Computed values

α-zinc silicate, Au_Zn defect (site 1 of 2), sublattice concentration 1/12; HSE06 hybrid DFT; calculated widest gap near the Fermi level: 1.988 eV; calculated gap between filled and empty levels: 1.825 eV; net spin moment of the cell: 1 μB; largest spin moment on one atom: 0.436 μB; vs expt.: undoped Zn2SiO4 (willemite, R-3): band gap 5.4 eV